Mg2SnZnO4 (I4mm), at 6 GPa
functional: DFT-r2SCAN
remark: doubtful
hole effective mass m_h* harmonically averaged over directions: 1.481 mₑ

HfSnSe₂Te₂, two-dimensional (2D) nanosheet
functional: DFT-r2SCAN
remark: doubtful
WF: 5.6 eV